First-principles data

monoclinic GeSi3 in No. 10, neutral Si-site vacancy (next to 4 Si), cell size N_atoms = 32 / PBE0 (remark: doubtful: the step to a band edge, which was taken from another method's bands, may not hold here) / calculated occupied-unoccupied gap 0.000 eV
SnSiO4 in Cmmm, neutral Si vacancy, 24-atom cell / DFT (r2SCAN) / mean radial displacement of the defect's first coordination shell (positive outward) 0.210 Å / maximum change in position of a host atom 0.354 Å
monoclinic LaY5O9 in No. 8, Sr at the Y position (site 3 of 5), 20% Sr substitution / DFT (PBE) / M_tot per cell 1 Bohr magnetons / largest single-site spin moment (m_max) 0.277 Bohr magnetons
orthorhombic TaW2 in No. 69, Nb at the W position, -1.2% biaxial strain in the (001) plane (cubic {110}), 4.17% Nb substitution / DFT (PBE) / mean density of states in a window of roughly ±0.4 eV centred on E_F 0.522 states/eV per atom
monoclinic MgZn4CdO6 in No. 5 / DFT (PBEsol) / m_e* 0.14 m₀
(10-10)-oriented wurtzite CdTe surface, slab thickness = 16.2 Å / HSE06@PBE / ionization energy 5.7 eV [experiment: CdTe (F-43m): ionisation energy = 5.8 eV]
γ-InSe / HSE06@PBE / calculated VBM–CBM gap 0.8 eV [experiment: band gap = 1.32 eV (rhombohedral, indirect)]
(11-20)-oriented hexagonal LaGa2 surface in No. 191, slab thickness = 10.7 Å / DFT (PBEsol) / mean density of states in a window of roughly ±0.2 eV centred on E_F 0.877 states/eV per atom
Mn2ZnAl in P4/mmm, (110) surface, 5.8 Å film / DFT (PBE) / total magnetic moment per atom 1.6 μB/atom
(1 0 0)-oriented tetragonal Ga2AlSbAs2 surface in No. 119, slab thickness = 4.1 Å / DFT (r2SCAN) / γ_surf 0.6 J/m²
tetragonal TiBrCl in No. 129 / DFT (PBEsol) / largest single-site spin moment (m_max) 2.179 Bohr magnetons
tetragonal Pb2TeS in No. 123, neutral Te antisite on the S site, cell size N_atoms = 32 / DFT (PBEsol) / calculated occupied-unoccupied gap 0.000 eV
orthorhombic SnGe2SiO8 in No. 65 / HSE06@PBE / calculated largest spacing between adjacent energy levels near the Fermi level 3.779 eV / calculated occupied-unoccupied gap 3.779 eV
tetragonal TiTaAl6 in No. 123, neutral Ta-site vacancy, pure-element reservoirs, 32-atom supercell / DFT (LDA) (remark: doubtful: it includes the strain energy of another functional's geometry) / formation enthalpy 1.8 eV
monoclinic W7Mo in No. 12, Zr at the W position (site 3 of 4), on 1 of 21 sublattice sites / MACE-MPA-0 (machine-learned potential) / ΔE_sub 0.0 eV
Mn in Fm-3m, (001) surface, 13.8 Å film / DFT (LDA) (remark: doubtful: it includes the strain energy of another functional's geometry) / γ_surf 3.9 J/m²
(0001)-oriented trigonal RuCo2 surface in No. 164, slab thickness = 18.7 Å / vdW-DF-C09 (remark: doubtful: it includes the strain energy of another functional's geometry) / γ_surf 3.0 J/m²
trigonal VSe2 in No. 164, Sb at the Se position, biaxial ε_∥ = +1.5% on (0001), doping level 1/16 / PBE+D3(BJ) (remark: doubtful) / M_tot per cell 0.163 Bohr magnetons
tetragonal Ni6SiSe2 in No. 107 / DFT (PBEsol) / unit-cell parameter a 3.534 Å / unit-cell parameter c 18.12 Å / density 7.896 g cm⁻³ / mean nearest-neighbor separation 2.361 Å / shortest interatomic distance 2.264 Å
trigonal TaWS2Se2 in No. 156, Sc at the Ta position, on 1 of 4 sublattice sites / PBE+D3(BJ) / unit-cell parameter a 3.313 Å / unit-cell parameter c 12.39 Å / mean dopant-site bond length (CN = 6) 2.576 Å / volume change per atom 1.423 %
monoclinic SnGeSi4O12 in No. 5 / DFT (PBEsol) (remark: doubtful) / hole effective mass (harmonic mean over directions) 3.175 m₀
orthorhombic K4Sb2O5 in No. 38 / DFT (PBE) (remark: doubtful: the gap is so narrow that the bands may be crossed or inverted) / calculated VBM–CBM gap 0.0 eV
α-AlF3 in No. 167, Si at the Al position, on 1 of 8 sublattice sites / HSE06@PBE / calculated largest spacing between adjacent energy levels near the Fermi level 7.138 eV / calculated occupied-unoccupied gap 1.492 eV / M_tot per cell 1 Bohr magnetons / largest single-site spin moment (m_max) 0.413 Bohr magnetons [experiment: undoped AlF3 (R-3c): band gap = 11.0 eV (approximate value)]
orthorhombic CsRbAs2O4 in No. 26 / DFT (r2SCAN) / calculated VBM–CBM gap 4.2 eV
(0 1 0)-oriented monoclinic TaNSe surface in No. 14, slab thickness = 11.5 Å / PET-OMat-S (machine-learned potential) / γ_surf 0.5 J/m²
alpha-alane (AlH3), (11-20) surface plane, slab thickness = 11.2 Å / revPBE+D3(BJ) / ionization energy 6.7 eV
tetragonal ZrAs2S6 in No. 84 / DFT (r2SCAN) / volume 28 Å³ per atom
SnSi2Ge3 in P3m1, neutral Sn-on-Si antisite (site 2 of 2), 24-atom cell / DFT (PBEsol) / mean density of states in a window of roughly ±0.4 eV centred on E_F 0.091 states/eV per atom
PbSnSe2 in P1, neutral Se-on-Pb antisite (site 3 of 3), 24-atom cell / DFT (PBEsol) / mean radial displacement of the defect's first coordination shell (positive outward) -0.044 Å / maximum change in position of a host atom 0.235 Å
LaB6 in Pm-3m, Al substituting for B, 8.33% Al / DFT (PBEsol) / mean dopant-site bond length (CN = 5) 2.026 Å / volume change per atom 10.77 %
(1 0 0)-oriented orthorhombic VNbO4 surface in No. 44, slab thickness = 7.9 Å / DFT (PBEsol) / total magnetic moment per atom 0.3 μB/atom
monoclinic Al4BAs4Sb in No. 8 / PET-MAD-S 1.6 (machine-learned potential) / polycrystalline shear modulus in the Voigt-Reuss-Hill approximation 45.10 GPa / Young's modulus E in the Hill approximation 111.7 GPa / Poisson's ratio (Voigt–Reuss–Hill average) 0.238 / Vickers hardness (empirical model) 6.810 GPa